First-principles data

compound & symmetry & case & functional & remark & result \\
\hline
WO2F2/t-WSi2(112) (Si-terminated) & - & - & optB88-vdW//rev-vdW-DF2 & the same calculation in rev-vdW-DF2 missed its lab check & adsorption energy ΔE_ads (exothermic negative) -3.05 eV; energy of formation from W(s), HF(g), H2O(g) and H2(g) -4.21 eV \\
Si at the coincidence interface of Rh(111) with Si-terminated 3C-SiC(111) & - & area per solute 0.75 nm², supercell with 4:3 surface cells, rotation angle 30°, in-plane strains in SiC of 0.7% and 0.7% & RPBE & not checked against measurements; an idealized interface, with no sites tried inside the SiC & min E_seg vs. substitutional solute in bulk Rh (E_seg < 0: segregation favored) -0.11 eV \\
Hf0.5Zr0.5O2:Y,Ge (P21/c monoclinic), Y on 6.25% and Ge on 3.12% of cation sites, compensating vacancies on 1.56% of O sites & - & cell and ions relaxed to zero stress, single Zr15Hf14Y2GeO63 SQS cell & PBEsol & not checked against measurements & shortest pseudocubic lattice parameter 5.143 angstrom; intermediate pseudo-cubic cell parameter 5.199 angstrom; pseudocubic long-axis length 5.300 angstrom \\
bare W(110) & - & one impact of a neutral 35 eV Ar atom, incident along the normal, aimed at a point 0.1 Å from the highest W atom, on a line that passes 0.10 Å from W at the top and 1.48 Å from W 2.1 Å below the top, slab at 0 K, at the moment of the greatest force on the projectile & r2SCAN & not checked against measurements; one trajectory, not a mean & PE vs. resting slab + distant projectile 29.46 eV \\
O_i defect in amorphous In-Ga-Zn oxide, cation ratio In:Ga:Zn = 2:1:3 & - & at a site where it rests at charge 0 as a peroxide ion, with O bonded to Zn at 1.90 Å, Zn at 2.05 Å, and O bonded to Zn at 2.08 Å, Zn at 2.12 Å, In at 2.14 Å & HSE06 (relaxed in HSE06) & a learned potential made the glass; not checked against measurements, and a related check on crystals missed; the RPA puts such levels lower in energy; one site in one model & trap depth Ec − Et (2−/0) 1.01 eV \\
Si(100)-(2×1), with one H on each dimer atom, after replacing 5.1 H per nm² by Br & - & removal of one surface atom as SiBr2(g), 1.18 nm² cell & RPBE//r2SCAN+rVV10 & not checked against measurements; an upper bound & E_rem, lowest value among the sites found, any ligands sourced from the surface 4.03 eV \\
otherwise hydrogen-covered silicon (001)-(2×1) surface & - & reaction Si3H8(g) → Si2H5* + SiH3* (dissociative adsorption; Si2H5 goes to the Si atom and SiH3 to the Ge atom) at neighbouring atoms of two dimers in one row (bare Si and bare Ge), 2.36 nm² simulation cell & r2SCAN+rVV10 & this method missed its lab check on barriers; a lower path may exist & barrier height referenced to the adsorbed state 0.31 eV; transition-state energy relative to the separated reactants -0.33 eV; reverse reaction barrier 2.21 eV; overall barrier height, largest energy difference between any state and a later, higher one 0.31 eV \\
OH* + * → H* + O* on Al-terminated RuAl(100), with * a surface site & - & - & harmonic transition-state theory on rev-vdW-DF2 & this method missed its lab check on barriers & log10 of the forward rate coefficient in s⁻¹ at 200 °C 4.2; log10 of the forward rate coefficient in s⁻¹ at 300 °C 5.7; log10 of the forward rate coefficient in s⁻¹ at 400 °C 6.7; log10 of the reverse rate constant in s⁻¹ at 300 °C, per site at unit coverages 5.3 \\
TiSi2 & Cmcm & antisite disorder, long-range order parameter 0.50, where 1 is ordered and 0 random & PBEsol & the lattice partly rebuilt itself on relaxing; a cell changed shape, which a film might not allow & typical nearest-neighbor distance d(Ti–Ti) 2.82 angstrom; typical separation of Ti from its nearest Si neighbour 2.53 angstrom; typical nearest-neighbor distance d(Si–Si) 2.46 angstrom \\
In-Ga-Zn oxide (amorphous, 1:1:4 metal atomic ratio) & - & O atom (bonded to 1 In and 3 Zn; 2.95 Å from the defect) at an O vacancy (charge 0; the missing O was bonded to 4 Zn; nearest metals Zn at 1.7 Å, Zn at 1.9 Å, Zn at 1.9 Å, Zn at 3.0 Å and In at 3.4 Å) & r2SCAN & such values missed their lab check; a learned potential made the glass & ¹⁷O quadrupole coupling constant (C_Q) 1.56 MHz; quadrupole asymmetry parameter η 0.79 \\
the gas-phase reaction TaCl5(NH2Me) → TaCl5 + MeNH2 & - & - & a collision-limit estimate on CCSD(T)//PBE0-D3(BJ) & not checked against measurements & upper limit of log10 k∞ (k∞ in s⁻¹) at 200 °C 3.6; upper limit of log10 k∞ (k∞ in s⁻¹) at 300 °C 6.1; upper limit of log10 k∞ (k∞ in s⁻¹) at 400 °C 7.8 \\
polar Pca2_1 Hf0.5Zr0.5O2(111) slab between the (0001) faces of two ruthenium electrodes shorted together & - & 6 cation planes thick, ordered alloy, hcp Ru strained to fit the film, abrupt single-domain model, polarization counted from cubic fluorite, with 1 O removed for each outermost cation at its top interface, at the top electrode & PBEsol with a finer k-mesh on r2SCAN+rVV10 geometries & the same calculation in r2SCAN+rVV10 missed its lab check; includes any change in the interface's bonding & switching-induced shift of the electron injection barrier (P away from minus toward the electrode) 0.11 eV \\
polar orthorhombic (Pca21) ZrO2 with Sc on 6.25% of the cation sites and compensating vacancies on 1.56% of the O sites & - & (001) film at +2% biaxial strain, one quasi-random Zr30Sc2O63 cell & PBEsol & not checked against measurements & tr(ε^S)/3 (static, relative) 28.7; static dielectric constant normal to the film at fixed strain 29.9; average high-frequency dielectric constant ε∞ 5.45; static dielectric tensor component ε11 at fixed strain, with 1 along the long axis a 23.7; static dielectric constant along b at fixed strain 32.4; static dielectric tensor component ε33 at fixed strain, with 3 along the polar axis c 29.9 \\
reaction Ru(tmm)(CO)3(g) + 6 Al(CH3)3(g) → RuAl6(s) + CH3CCH(g) + 1/2 C2H2(g) + 3 CO(g) + 1/2 H2(g) + 18 CH3(g) & - & tmm: trimethylenemethane & RPBE//rev-vdW-DF2 & this method missed its lab check, putting depositions too far uphill & reaction energy without zero-point or thermal corrections 32.43 eV; reaction free energy at 200 °C with each gas at 1 bar 20.23 eV; reaction free energy at 300 °C with each gas at 1 bar 18.07 eV; reaction free energy at 400 °C with each gas at 1 bar 15.94 eV \\
gaseous SnCl4(OH2) & - & name: aquatetrachlorotin & binary-encounter-Bethe (BEB) theory on Hartree-Fock orbitals with an ωB97M-V threshold & not checked against measurements & maximum total electron ionization cross section σ_max 17.3 Å²; electron energy at which the ionization cross section peaks 72 eV \\
amorphous Al2O3 with 7.2 OH per nm² & - & MoCl5 adsorbed on a full inhibitor layer of 1-octanethiol (bound by OctSH + OH* → C8H17S* + H2O; 4.5 per nm²), 1.11 nm² cell, gas at 10 Pa & transition-state theory on r2SCAN+rVV10 & not checked against measurements; one patch of a glass that a learned potential made; the slab has a lower form; with estimated vibrations & common logarithm of the fraction of sites occupied by the intact molecule at equilibrium at 400 °C, disregarding reactions -9.6 \\